DFT results

formula, system, theory, remark, vertical emission energy if radiative (electron capture at charge +2) [eV], vertical photoionization energy (electron release from charge +1) [eV], vertical emission energy if radiative (hole capture at charge +1) [eV], vertical photoionization energy (hole release from charge +2) [eV]
w-AlN, "substitutional Mo on the Al site, total magnetization (μB): 1 for q = +2, 2 for q = +1", HSE06, such energies were too low in their lab check, 3.18, 4.73, 0.87, 2.41
tetragonal O3SrTi, "substitutional Tc on the Ti site, total magnetization (μB): 1 for q = +2, 2 for q = +1", DD-r²SCAN, depends on the cell's size; may include a distortion of the host itself; such values missed their lab check, 1.28, 3.11, 0.64, 2.48